Calculated properties

Calculations on ordered Ga₀.₅Al₀.₅N (space group P3m1) ((10-10) biaxial strain, ε = +0.5%) with PET-MAD-S 1.6 (machine-learned potential) yield an energy relative to the unstrained cell of 0.704 meV/atom and a mean in-plane stress, positive in tension of 2.010 GPa.

With SevenNet-0 (machine-learned potential), we obtain for ordered W₀.₅Mo₀.₅Co₃ (space group P-6m2) (uniaxial [11-20] strain of +3%, laterally clamped) an energy relative to the unstrained cell of 11.09 meV/atom and a uniaxial stress, positive in tension of 9.445 GPa.

With PBE+D3(BJ), we obtain for cubic perovskite PbCsBr₃ (uniaxial strain ε = -3% along [110]) an energy relative to the unstrained cell of 1.986 meV/atom and a uniaxial stress, positive in tension of -0.504 GPa.

Calculations on MoW₆N₇ (space group Cm) (uniaxial strain ε = -0.5% along [010]) with SevenNet-l3i5 (machine-learned potential) yield an energy relative to the unstrained cell of 0.252 meV/atom and a uniaxial stress, positive in tension of -1.584 GPa.

With PBEsol, we obtain for ordered Al₀.₅Ga₀.₅As (space group P-4m2) ((001) biaxial strain, ε = -1.6%) an energy relative to the unstrained cell of 4.318 meV/atom and a mean in-plane stress, positive in tension of -1.879 GPa.

Calculations on wurtzite CdS (uniaxial [11-20] strain of +3%, laterally clamped) with Stillinger-Weber (force field) yield an energy relative to the unstrained cell of 7.928 meV/atom and a uniaxial stress, positive in tension of 3.348 GPa.

Calculations on Al₂GaIn₄P₇ (space group R3m) (uniaxial [0001] strain of -3%, laterally clamped) with GFN1-xTB (tight binding) yield an energy relative to the unstrained cell of 8.528 meV/atom and a uniaxial stress, positive in tension of -3.783 GPa.

Calculations on cubic perovskite MgKF₃ ((110) biaxial strain, ε = +1%) with SevenNet-l3i5+D3(BJ) (machine-learned potential) yield an energy relative to the unstrained cell of 1.163 meV/atom and a mean in-plane stress, positive in tension of 1.415 GPa.

Calculations on FeKTe₂ (space group C2/c) ((010) biaxial strain, ε = -1.5%) with PBE+U (remark: doubtful: it includes the strain energy of another functional's geometry) yield an energy relative to the unstrained cell of 10.56 meV/atom.

With MACE-MPA-0 (machine-learned potential), we obtain for Sr3V2O8 (space group R-3m) (+1.2% uniaxial strain along [0001]) an energy relative to the unstrained cell of 0.901 meV/atom and a uniaxial stress, positive in tension of 1.625 GPa.

Calculations on CuCo₇Ta₄ (space group C2/m) ((100) biaxial strain, ε = -0.5%) with MACE-MPA-0 (machine-learned potential) yield an energy relative to the unstrained cell of 0.725 meV/atom and a mean in-plane stress, positive in tension of -1.822 GPa.

With MACE-MPA-0 (machine-learned potential), we obtain for PtKS₆I (space group P312) (+1.5% biaxial strain parallel to (10-10), zero out-of-plane strain) an energy relative to the unstrained cell of 1.716 meV/atom and a mean in-plane stress, positive in tension of 0.591 GPa.

With PET-OMat-S (machine-learned potential), we obtain for Ga₂Al₂SiO₈ (space group C2/m) (uniaxial strain ε = -0.8% along [100]) an energy relative to the unstrained cell of 0.332 meV/atom and a uniaxial stress, positive in tension of -1.306 GPa.

With SevenNet-l3i5+D3(BJ) (machine-learned potential), we obtain for BaCl2 (space group P-62m) (-1% uniaxial strain along [11-20]) an energy relative to the unstrained cell of 0.316 meV/atom and a uniaxial stress, positive in tension of -0.350 GPa.

Calculations on NiVP (space group F-43m) ([001]–[110] shear strain: +3.6%) with SevenNet-l3i5 (machine-learned potential) yield an energy relative to the unstrained cell of -0.600 meV/atom and a shear stress of -0.400 GPa.

Calculations on NbLi₄O₄ (space group I4/m) ((001) biaxial strain, ε = +1%) with PBEsol yield an energy relative to the unstrained cell of 0.871 meV/atom and a mean in-plane stress, positive in tension of 1.406 GPa.

Calculations on tetradymite-type Sb2SeTe2 (space group R-3m) (+2.25% uniaxial strain along [11-20], other dimensions held) with PBE+D3(BJ) yield an energy relative to the unstrained cell of 3.809 meV/atom and a uniaxial stress, positive in tension of 1.794 GPa.

With SevenNet-l3i5 (machine-learned potential), we obtain for ordered Ta₀.₂₅Nb₀.₇₅O₂ (space group Cmmm) ((001) biaxial strain, ε = -1%) an energy relative to the unstrained cell of 2.272 meV/atom and a mean in-plane stress, positive in tension of -2.955 GPa.

Calculations on TiWCo4 (space group F-43m) (+2.25% biaxial strain in the (111) plane) with MACE-MPA-0 (machine-learned potential) yield an energy relative to the unstrained cell of 12.26 meV/atom and a mean in-plane stress, positive in tension of 6.860 GPa.

Calculations on a 2D slab of Ga₆TeSe₂S₃ (uniaxially strained by +0.8% along a shortest lattice vector) with PET-OMat-S (machine-learned potential) yield an energy relative to the unstrained cell of 0.420 meV/atom and a uniaxial stress, positive in tension of 0.509 N/m.

With SevenNet-0 (machine-learned potential), we obtain for W3MoGeSi7 (space group I4mm) (-1.5% biaxial strain in the (110) plane) an energy relative to the unstrained cell of 5.577 meV/atom and a mean in-plane stress, positive in tension of -4.324 GPa.

With PET-OMat-S (machine-learned potential), we obtain for Al₂Ga₃InP₂As₄ (space group P1) (uniaxial strain ε = +2% along [100]) an energy relative to the unstrained cell of 2.726 meV/atom and a uniaxial stress, positive in tension of 1.907 GPa.

Calculations on ordered Cd₀.₄Zn₀.₆O (space group R3m) (+3% biaxial strain parallel to (10-10), zero out-of-plane strain) with CHGNet 0.3.0+D3(BJ) (machine-learned potential) yield an energy relative to the unstrained cell of 19.33 meV/atom and a mean in-plane stress, positive in tension of 7.002 GPa.

With PBE, we obtain for Cu₅AgPt₂ (space group Cmmm) ((010) biaxial strain, ε = -1.5%) an energy relative to the unstrained cell of 2.559 meV/atom and a mean in-plane stress, positive in tension of -2.144 GPa.

With WC, we obtain for 3R-AlCuO₂ ((0001) biaxial strain, ε = -1.6%) an energy relative to the unstrained cell of 5.827 meV/atom and a mean in-plane stress, positive in tension of -6.127 GPa.

With PBEsol, we obtain for ordered In₀.₆₂₅Al₀.₃₇₅P₀.₈₇₅As₀.₁₂₅ (space group Cm) ((001) biaxial strain, ε = -1.5%) an energy relative to the unstrained cell of 3.436 meV/atom and a mean in-plane stress, positive in tension of -1.554 GPa.

Calculations on cubic WO₃ (uniaxial [001] strain of +2%, laterally clamped) with PBEsol yield an energy relative to the unstrained cell of 10.01 meV/atom and a uniaxial stress, positive in tension of 11.68 GPa.

Calculations on Zn₃S₂Se (space group P3m1) ((0001) biaxial strain, ε = -1.5%) with PBEsol yield an energy relative to the unstrained cell of 4.825 meV/atom and a mean in-plane stress, positive in tension of -2.327 GPa.

Calculations on CuAuLi₄Sb₂ (space group R3m) ((0001) biaxial strain, ε = +1%) with optB88-vdW yield an energy relative to the unstrained cell of 1.371 meV/atom and a mean in-plane stress, positive in tension of 1.260 GPa.

Calculations on Al₂Sc₅N₇ (space group C2/m) (-1.5% biaxial strain parallel to (001), zero out-of-plane strain) with PBEsol yield an energy relative to the unstrained cell of 9.207 meV/atom and a mean in-plane stress, positive in tension of -9.084 GPa.

With SevenNet-l3i5 (machine-learned potential), we obtain for MnCuRbS₂ (space group I-4m2) ((100) biaxial strain, ε = +1%) an energy relative to the unstrained cell of 0.784 meV/atom and a mean in-plane stress, positive in tension of 0.562 GPa.

With PBEsol, we obtain for hexagonal diamond Si ((0001) biaxial strain, ε = +4.5%) an energy relative to the unstrained cell of 52.55 meV/atom and a mean in-plane stress, positive in tension of 8.674 GPa.